First-principles data

crystal & space group & case & theory & remark & result \\
\hline
intermediate in the aqueous oxidation of the Si-P bond of SiH2(OH)-PH2 (a cluster model of phosphorus-doped silicon) by H2O2 with HCl & - & 3 further explicit waters, etchant at 1 mol/L, its parts already together, multistep oxidation; at this point: adduct & ωB97M-V/SMD//B3LYP-D4 & - & WBI(Si–P_leaving) 0.94; partial charge on the central Si from IAO population analysis 0.98 e; IAO-derived partial atomic charge on the P being displaced -0.14 e \\
MgZn7Se8 & F-43m & Bi on Mg's site, an ordered alloy & DD-RSH-CAM & a further charge may be stable & upper limit of the stable charge-state range 1 e; lowest stable charge state 0.00 e \\
zinc-blende GaP & - & Pt_Ga, charge -2, spin 1/2, about Cs symmetry, nucleus: P with 4 Ga at 2.35 to 2.38 Å, 5.87 Å from the atom with the most spin, mean of 4 alike & PBEsol on HSE06 geometries & - & spin-up minus spin-down electron count in the atom's Voronoi cell 0.025 electrons \\
Si in place of C close to the boundary between the SiO2 film and the 4H-SiC(1-100) substrate & - & 0.7 Å inside the 4H-SiC as measured from interface 1, site with 4 bonds to Si & HSE06 & one site in one model; includes a wider rearrangement of the stack; this method missed its lab check; includes rebonding & vertical +2-to-+1 level measured from the valence band maximum of 4H-SiC 1.65 eV; energy gained by relaxing the defect in charge state +1 from the geometry of charge state +2 1.01 eV; vertical +1-to-+2 level measured from the valence band maximum of 4H-SiC -0.12 eV; energy gained by relaxing the defect in charge state +2 from the geometry of charge state +1 0.77 eV; configuration coordinate displacement ΔQ for the +2/+1 transition 2.1 amu^½ Å \\
a single Hf adatom at a B step (with a triangular microfacet) of Ir(111) & - & - & transition-state theory on RPBE with r2SCAN+rVV10's prefactor & the same calculation in r2SCAN+rVV10 missed its lab check on barriers & jump rate per path over the step edge to the lower terrace at 25 °C 0.014 s⁻¹; jump rate per path over the step edge to the lower terrace at 100 °C 10 s⁻¹; jump rate per path over the step edge to the lower terrace at 250 °C 17000 s⁻¹; jump rate per path over the step edge to the lower terrace at 400 °C 1.1e+06 s⁻¹ \\
the gas-phase dissociation RhCp(vtms)(CO)⁺ → RhCp(vtms)⁺ + CO & - & vtms: vinyltrimethylsilane & ωB97M-V//ωB97X-D3(BJ) & not checked against measurements & 0 K dissociation energy 1.06 eV \\
Dy2O3 & #206 & Na_Dy, site 8a, first coordination shell 6 × O, average site–O distance 2.28 Å & HSE06 & - & r_min(Na–O), charge state q = +2 2.17 Å; displacement of Na from the lattice site in charge state +2 0.60 Å; r_min(Na–O), charge state q = 0 2.18 Å; displacement of Na from the lattice site in charge state 0 0.36 Å; r_min(Na–O), charge state q = -1 2.35 Å; displacement of Na from the lattice site in charge state -1 0.12 Å \\
an α-In2Se3-type monolayer of Ga2Se3 & - & at -2% biaxial strain, in a form with both metals fourfold, on the polar form's lattice & PBEsol & not checked against measurements; the gap closes away from the polar form, so it's sensitive to the k-mesh & relative energy with respect to the polar structure 101.56 meV per 5-atom cell \\
TiSi2 & #70 & Ta randomly substituted for Ti, 6.2 defects per 100 lattice sites, i.e. 19% of the Ti sublattice & r2SCAN on PBEsol geometries & - & g(E_F), electronic density of states per atom at the Fermi level 0.27 states/(eV atom) \\
Cu & #225 & ordered alloy with Ni substituting for 1 of 16 Cu atoms, neutral Cu15Ni cell of space group Im-3m, uniaxial tension along [110], other stress components relaxed & r2SCAN & - & strain energy at 1% tensile strain 0.5 meV atom⁻¹; strain energy at 2.5% tensile strain 3.1 meV atom⁻¹; strain energy at 5% tensile strain 10.6 meV atom⁻¹; strain energy at 6.2% tensile strain 15.2 meV atom⁻¹; strain energy at 7.5% tensile strain 20.0 meV atom⁻¹; strain energy at 8.8% tensile strain 24.8 meV atom⁻¹ \\
cleavage reaction N2H4(a) → 2 NH2(a) on the (CH3)3CN-covered Mo(110) facet (2.9 (CH3)3CN per square nanometre) & - & 1.75 nm² of surface per periodic cell & harmonic transition-state theory on optB88-vdW//rev-vdW-DF2 & the same calculation in rev-vdW-DF2 missed its lab check on clean surfaces' barriers; any barrier to entering the layer is left out & log10 of the reactive uptake coefficient at 300 °C, excluding site blocking by the layer 0.0 \\
polar orthorhombic (Pca21) Hf0.5Zr0.5O2 with Er on 6.25% of the cation sites and compensating vacancies on 1.56% of the O sites & - & ε_xx = ε_yy = -2% referred to the polar phase's (001) plane, this phase's own lowest-energy orientation, one SQS realization, Hf15Zr15Er2O63 & r2SCAN & not checked against measurements & energy referenced to the polar Pca21 film -23.4 meV per formula unit \\
reaction Rh(EtCp)(cod)* → Rh(cyclo[CH2CH2CHCHCH2CHCHCH])(EtCp)* + H* on Rh(211) precovered with 7.9 O per nm² & - & 1.78 nm² cell, cod: 1,5-cyclooctadiene & harmonic transition-state theory on rev-vdW-DF2 & this method missed its lab check on clean surfaces' barriers; the layer rearranges into a higher form than its reference, and a lower one may exist; may be too fast, as any rise to the separated fragments isn't counted & log10 of the rate constant of the forward reaction in s⁻¹ at 200 °C 1.5; log10 of the rate constant of the forward reaction in s⁻¹ at 300 °C 3.3; log10 of the rate constant of the forward reaction in s⁻¹ at 400 °C 4.6; log10 of the reactive uptake coefficient at 300 °C, excluding site blocking by the layer -1.9 \\
cubic Sc2O3 & #206 & W_Sc, site 8a, first coordination shell 6 × O, average site–O distance 2.12 Å & r2SCAN with HSE06 band edges & spin-orbit coupling matters here, and is left out; less sure for a partly filled d or f shell; a charge may not be stable; the host's gap may be too narrow & transition level ε(2-/-) measured from the VBM 5.64 eV; transition level ε(2-/-) measured down from the CBM 0.06 eV \\
clean (110) surface of GaP & - & neutral B atom on Ga's site, cell cross-section 1.25 nm² parallel to the surface & ωB97M-V//r2SCAN+rVV10 & r2SCAN+rVV10 missed its lab check & segregation energy from the sixth atomic layer to the top atomic layer, negative if favourable -0.09 eV; ΔE_seg(L6→L2), negative for favourable segregation -0.13 eV; ΔE_seg(L6→L3), negative for favourable segregation -0.05 eV; E_seg(6→4), negative = favourable -0.03 eV \\
MoN & #62 & diffusion of interstitial sodium, cell edges ordered b < c < a & r2SCAN & - & net Bader charge of the Na atom in the transition state 0.75 e; local magnetic moment on Na in the transition state 0 Bohr magnetons; defect relaxation volume in the saddle-point configuration 19.1 Å³; shortest Na–N separation in the transition-state geometry 1.95 Å; shortest Na–Mo separation in the transition-state geometry 2.14 Å \\